| formula | case | functional | remark | result |
|---|---|---|---|---|
| hydrogenated amorphous silicon carbonitride (SiCN:H) with 39% H (modelled as Si36N22C28H54) | reaction Si-C + HCl → Si-Cl + H-C of one molecule with one Si-C bond, at one 1.91 Å bond picked as typical, with the attacked Si bonded to 1 N and 3 C, and the leaving C to 4 Si at angles of 99°, 102° and 108° to the bond, before the molecule comes | r²SCAN+rVV10 | the glass is a bond-switching model | Bader charge of the attacked Si 2.85 e; Bader charge of the leaving C -2.76 e |
| glassy Si₃N₄ | reaction Si-N + H2S → Si-SH + H-N of one molecule with one Si-N bond, initial state with the molecule next to one 1.82 Å bond chosen for a low-lying saddle point, target Si bound to 4 N, departing N bound to 3 Si at 90° and 134° from the bond | r²SCAN+rVV10 | a learned potential made the glass; other bonds change too; the molecule is no longer intact at the start | Bader charge of the attacked Si 3.04 e; Bader charge of the leaving N -2.21 e; Bader charge of the molecule's S -0.10 e; Bader charge of the transferred H -0.01 e |
| amorphous SiOCN network in which 11% of the atoms are hydrogen (simulation cell Si₄₀O₄₀N₁₈C₁₀H₁₄) | reaction Si-C + NH3 → Si-NH2 + H-C of one molecule with one Si-C bond, at one 1.86 Å bond picked as typical, with the attacked Si bonded to 2 O, 1 N and 1 C, and the leaving C to 2 H and 2 Si at angles of 109°, 110° and 112° to the bond, before the molecule comes | r²SCAN+rVV10 | the glass is a bond-switching model | Bader charge of the attacked Si 3.12 e; Bader charge of the leaving C -1.48 e |
| Si₃₆F₈O₆₈ model of FSG (SiOF) containing 7 atom % F | reaction Si-F + NH3 → Si-NH2 + HF of one molecule with one Si-F bond, at one 1.58 Å bond picked as typical, with the attacked Si bonded to F at 1.58, O at 1.60, O at 1.61 and O at 1.61 Å, and the leaving F to 1 Si, in the product | r²SCAN+rVV10 | the glass is a bond-switching model | Bader charge of the attacked Si 3.23 e; Bader charge of the molecule's N -1.65 e |